Calculated properties

| crystal | system | method | remark | result |
|---|---|---|---|---|
| loss of one Br atom from adsorbed SiBrI₂ to the surface, forming SiI₂* and Br*, on Si-terminated TaSi₂(101̄2) | - | harmonic transition-state theory on optB88-vdW//rev-vdW-DF2 | the same calculation in rev-vdW-DF2 missed its lab check on barriers | 200 °C forward rate constant, log10(k/s⁻¹) 9.8; 300 °C forward rate constant, log10(k/s⁻¹) 10.3; 400 °C forward rate constant, log10(k/s⁻¹) 10.6; log10(k_rev/s⁻¹) at 300 °C, per site at unit coverages 8.5 |
| amorphous InGaZnO₄ | In atom (bonded to 6 O; 3.52 Å from the defect) at interstitial H (charge -1; as H on metal; nearest metals Ga at 1.7 Å, Zn at 1.7 Å, Zn at 2.8 Å, Ga at 3.1 Å and Zn at 3.2 Å) | LAK on r2SCAN geometries | such values missed their lab check, which had only other elements; a learned potential made the glass; usually not the lowest form at this charge | ¹¹⁵In quadrupolar coupling constant C_Q -208 MHz |
| gaseous W(PF3) | name: (trifluorophosphine)tungsten | B2GP-PLYP-D3(BJ)//ωB97X-D3(BJ) | the singlet is spin-contaminated, so the true gap may differ much; a ground state's spin is unsure | quintet-to-singlet electronic energy change 0.26 eV |
| reaction Al(C₂H₅)₃* + RuCl₄* → Al(C₂H₅)₃Cl* + RuCl₃* on the Al-terminated RuAl(100) surface | - | optB88-vdW//rev-vdW-DF2 | this method puts whole depositions too far uphill; a pose with a barely broken bond is lower; a bond is so stretched that an adsorbate may be little more than its pieces | ΔE of reaction with adsorbates at infinite separation -0.06 eV |